Simulation summary

When the gas-phase ion-pair formation e⁻ + SnMe(SiH3) → SnMe⁺ + SiH3⁻ + e⁻ is calculated with PBE0-D3(BJ)//ωB97X-D3(BJ) (remark: not checked against measurements), the E_th (thermochemical, 0 K) is 7.63 eV.